{"compound": "TiRuTe", "space_group": "F-43m", "system": "on the lattice of ZrRuTe", "method": "GW (G0W0@PBEsol)", "calculated smallest direct gap [eV]": 0.517}
{"compound": "GeLiNbOs", "space_group": "F-43m, cubic", "method": "SCAN", "calculated smallest direct gap [eV]": 1.692}
{"compound": "GeSiV", "space_group": "I4mm, tetragonal", "method": "LDA", "lowest optical phonon at the zone centre (negative if imaginary) [cm⁻¹]": 221.6}
{"compound": "InPS3Se", "space_group": "P1, triclinic", "system": "+1.5% uniaxial strain along [001]", "method": "HSE06", "calculated band gap [eV]": 3.17}
{"compound": "Ag4CaPd", "space_group": "F-43m, cubic", "system": "+0.5% biaxial strain in the (111) plane", "method": "r2SCAN", "remark": "without LO-TO splitting", "top optical phonon [cm-1]": 253}
{"compound": "AlBP2", "space_group": "R3m, rhombohedral", "system": "at 4 GPa", "method": "PBE0", "calculated smallest direct gap [eV]": 3.246}
{"compound": "Ca6GeO8", "space_group": "Fm-3m", "method": "r2SCAN", "hole mass (harmonic mean over directions) [m_e]": 1.482}
{"compound": "VGa", "space_group": "Cmcm", "system": "-1.5% biaxial strain in the (001) plane", "method": "r2SCAN", "remark": "without LO-TO splitting", "top optical phonon [cm-1]": 330}
{"compound": "In3GaPSb3", "space_group": "R3m", "method": "HSEsol", "volume [Å³/atom]": 30.1}
{"compound": "Al4As5Ga2Sb", "space_group": "R3, rhombohedral", "method": "PBEsol", "hole mass (harmonic mean over directions) [m_e]": 0.184, "shear modulus (Hill average) [GPa]": 37.02, "Young's modulus (Hill average) [GPa]": 93.79, "elastic constant C11 [GPa]": 120.9, "elastic constant C12 [GPa]": 45.16, "elastic constant C13 [GPa]": 32.05}
{"compound": "BrCl3KNa2Tl", "space_group": "Pm, monoclinic", "system": "+3% biaxial strain in the (001) plane, other dimensions held", "method": "PBEsol", "energy relative to the unstrained cell [meV/atom]": 6.536, "mean in-plane stress, positive in tension [GPa]": 1.193}
{"compound": "CdGeK2S4", "space_group": "I-4, tetragonal", "method": "LDA", "elastic constant C44 [GPa]": 12.41}
{"compound": "Al6Si5", "space_group": "R-3c, rhombohedral", "system": "-1.6% biaxial strain in the (0001) plane", "method": "DD-RSH-CAM", "calculated smallest direct gap [eV]": 1.034}
{"compound": "HfMoPtTi", "space_group": "P4mm, tetragonal", "method": "TM", "energy of formation [eV/atom]": -0.58}
{"compound": "potassium metaphosphate", "space_group": "R3m, rhombohedral", "method": "LDA", "calculated smallest direct gap [eV]": 3.263}
{"compound": "HgMgMn2Te4", "space_group": "Pm, monoclinic", "method": "r2SCAN", "remark": "not the ground state", "density [g/cm³]": 5.264, "mean distance to the nearest neighbour [Å]": 2.763, "lattice constant a [Å]": 7.850, "lattice constant b [Å]": 4.571, "lattice constant c [Å]": 7.878, "β of the conventional cell [°]": 109.4}